First-principles data

URuGa5 (space group P4/mmm, tetragonal) by TM (remark: not the ground state) -> density of states within about 0.4 eV of the Fermi level 0.796 states/eV per atom, spin polarisation near the Fermi level 21.82 %, largest spin moment on one atom 1.698 μB
ZrTa4Nb3N8 (space group P3m1), S substituting for N (site 6 of 8), 12.5% S by AM05 -> density of states within about 0.4 eV of the Fermi level 0.356 states/eV per atom
Hf4S2Se5Te (space group P3m1), neutral Se-on-S antisite (site 2 of 2), 48-atom cell by MS0 -> density of states within about 0.4 eV of the Fermi level 0.141 states/eV per atom
NbMoS2Se2 (space group Imm2, orthorhombic) by MS0 -> density of states within about 0.4 eV of the Fermi level 0.355 states/eV per atom